Computed values

With r2SCAN, we obtain for RbZn<sub>13</sub> [Fm-3c] a Zn 3d projected DOS at the Fermi level (states/eV per Zn atom) of 0.002.

Calculations on UMn<sub>5</sub>P<sub>3</sub> [Pnma] with r2SCAN yield a volume of 14.0 Å³ per atom.

Calculations on MgCdSn2As4 [I-4] with r2SCAN+rVV10 yield a G-modulus of 24.9 GPa, a Young's modulus of 65.1 GPa, a negative ratio of transverse to axial strain of 0.31, a ρ<sub>calc</sub> of 5.06 g/cc, a bulk modulus of elasticity of 56.4 GPa and a universal elastic anisotropy index of 0.78.

Calculations on CuSbAsTe [R-3m] with r2SCAN+rVV10 yield an avg. Im ε<sub>inter</sub> for λ from 800 to 2500 nm of 17.

Calculations on C10H14B2CdCl4N2O4 [P-1] with r2SCAN+rVV10 yield a B 2p orbital occupancy per atom of 1.3, an occupied B 2p band center relative to the valence band maximum of -5.41 eV, a C 2p orbital occupancy per atom of 2.8, an occupied C 2p band center relative to the valence band maximum of -5.19 eV, an O 2p orbital occupancy per atom of 4.9 and an occupied O 2p band center relative to the valence band maximum of -4.54 eV.

Calculations on MgRu2O6 [P321] with r2SCAN yield a plasma energy of 0.56 eV, a r.m.s. Fermi speed of 1.37 ×10⁵ m/s, an electrical resistivity times electron MFP of 239 ×10⁻¹⁶ Ω m², a minimum plasma frequency of 0.48 eV, a largest principal plasma frequency of 0.69 eV and a product of resistivity and electron mean free path along the most favourable axis of 150 ×10⁻¹⁶ Ω m².

With r2SCAN, we obtain for Hf<sub>3</sub>Zr<sub>3</sub>GaBi<sub>2</sub> [P-62m] a Ga 4p orbital occupancy per atom of 2.5, a normalized first moment of the occupied Ga 4p projected density of states about E<sub>F</sub> of -2.34 eV, a Bi 6s orbital occupancy per atom of 1.5, a normalized first moment of the occupied Bi 6s projected density of states about E<sub>F</sub> of -12.00 eV, a Bi 6p orbital occupancy per atom of 3.6 and a normalized first moment of the occupied Bi 6p projected density of states about E<sub>F</sub> of -3.76 eV.

With r2SCAN+U, we obtain for MnInTeO<sub>6</sub> [Pc] a bulk modulus of 176 GPa.

With r2SCAN, we obtain for LaIrSb [Pnma] an absorption cross section per particle volume (C<sub>abs</sub>/V) for a small sphere immersed in water, 400 to 700 nm of 14 μm²/μm³ and an absorption cross section per particle volume (C<sub>abs</sub>/V) for a small sphere immersed in water, 700 to 1350 nm of 7.2 μm²/μm³.

Calculations on C<sub>16</sub>H<sub>11</sub>MnN<sub>4</sub>O<sub>3</sub> [P-1] with r2SCAN+rVV10 yield an effective mass of holes at 16° to the b-axis of 11 m0 and a hole effective mass at 19 degrees from the direction perpendicular to the bc plane of 23 m0.

With r2SCAN, we obtain for Hf<sub>2</sub>Rh<sub>3</sub>Zn [P-3m1] a volume of 15.9 Å³ per atom.

With r2SCAN, we obtain for La<sub>2</sub>AuGe<sub>3</sub> [Imm2] a plasma energy of 3.49 eV, a r.m.s. Fermi speed of 4.56 ×10⁵ m/s, an electrical resistivity times electron MFP of 20.2 ×10⁻¹⁶ Ω m², a minimum plasma frequency of 2.83 eV, a largest principal plasma frequency of 4.07 eV and a product of resistivity and electron mean free path along the most favourable axis of 14.4 ×10⁻¹⁶ Ω m².

With r2SCAN, we obtain for BaLaIn [P4/nmm] a maximum integrated spin magnetization within an atomic sphere of 0.28 μB.

Calculations on Rh<sub>3</sub>BiH [Pm-3m] with r2SCAN yield a N(E<sub>F</sub>) including spin-orbit coupling of 0.61 per eV per atom.

Experimentally, BiAlO3 (R3c) has a density of 8.201 g/cm³ (perovskite, from unit-cell volume). With r2SCAN, we obtain for rhombohedral perovskite BiAlO<sub>3</sub> a G-modulus of 71.8 GPa, a Young's modulus of 183 GPa, a negative ratio of transverse to axial strain of 0.27, a ρ<sub>calc</sub> of 8.47 g/cc, a bulk modulus of elasticity of 130 GPa and a universal elastic anisotropy index of 2.8.

With r2SCAN, we obtain for MnAlB [C2/m] a formation energy per atom of -0.19 eV per atom.